Simulation summary

## Si in place of one Ti atom 3.1 Å below the Si/Ti-terminated TiSi(210) surface, axes b < c < a, Si relaxes off the site
BEEF-vdW on rescaled rev-vdW-DF2 geometries results
remark: the same calculation in rev-vdW-DF2 missed its lab check on pure metals; a host atom moved far off its site
formation energy of substitutional Si on the Ti site (referenced to the elemental solids): 3.31 eV
seg. energy (ref. like site at depth 5.1 Å, negative favors this site): -0.62 eV

## Si/Ti-terminated Ti5Si3(0001) with one Ti atom 3.8 Å below the surface replaced by Pt
RPBE on rescaled rev-vdW-DF2 geometries results
remark: the same calculation in rev-vdW-DF2 missed its lab check on pure metals
formation energy of substitutional Pt on the Ti site (referenced to the elemental solids): 0.08 eV

## nickel replacing one titanium atom 0.6 Å below the C54 TiSi2(131) surface terminated by silicon and titanium, unit cell with a < b < c
BEEF-vdW on rescaled rev-vdW-DF2 geometries results
remark: the same calculation in rev-vdW-DF2 missed its lab check on pure metals
E_sub (Ni replacing Ti, vs. solid Ti and FM solid Ni): 0.82 eV
seg. energy (ref. like site at depth 4.6 Å, negative favors this site): -0.87 eV

## Ta in place of one Ru atom 2.3 Å below the Ru(10-11) surface
RPBE on rescaled rev-vdW-DF2 geometries results
remark: the same calculation in rev-vdW-DF2 missed its lab check on pure metals
formation energy of substitutional Ta on the Ru site (referenced to the elemental solids): -1.02 eV
seg. energy (ref. like site at depth 4.4 Å, negative favors this site): -0.27 eV

## Zn in place of one Al atom 5.7 Å below the Al-terminated NiAl(100) surface
BEEF-vdW on rescaled rev-vdW-DF2 geometries results
remark: the same calculation in rev-vdW-DF2 missed its lab check on pure metals; the clean slab may be magnetic
formation energy of substitutional Zn on the Al site (referenced to the elemental solids): 0.80 eV